Task: estimate the r2SCAN meta-GGA result for neutral Ta on the Ga site (site 1 of 2) in Ga4Rh5Ta (space group No. 123) (supercell size: 40 atoms).
Answer: mean density of states in a window of roughly ±0.4 eV centred on EF 0.381 states/eV per atom

Task: estimate the r2SCAN+rVV10 result for AlLaMgNi (space group No. 36).
Answer: calculated VBM–CBM gap 0.00 eV

Task: estimate the SCAN+rVV10 result for a neutral As monovacancy (site 4 of 4) in As4Ga4HgS (space group No. 8) (30-atom supercell, elemental reference states) (remark: doubtful: it includes the strain energy of another functional's geometry).
Answer: E_form 3.63 eV

Q: What does WC give for a neutral P monovacancy (site 1 of 3) in Al3Ga2N2P3 (space group No. 1) (30-atom supercell, elemental reference states) (remark: doubtful: it includes the strain energy of another functional's geometry)?
A: The E_form is 2.74 eV.

Task: estimate the r2SCAN+rVV10 result for the (001) facet of GeO2 (germania) (space group No. 12) (6.0 Å thick layer).
Answer: ionization potential (IP) 8.75 eV

Task: estimate the optB88-vdW result for the (110) surface of TiPd2In (space group Fm-3m) (6.7 Å film).
Answer: work function 4.50 eV

Q: What does HSE06 hybrid DFT give for the (001) facet of Al2Au2Cu3 (space group No. 12) (18.9 Å thick layer)?
A: The mean density of states in a window of roughly ±0.2 eV centred on EF is 0.264 states/eV per atom.

Task: estimate the PET-OMAD-S (machine-learned potential) result for a neutral Mg vacancy (8-fold site) in Mg4Sc5Au (space group P4/mmm) (40-atom cell, from the pure elements).
Answer: E_form 1.45 eV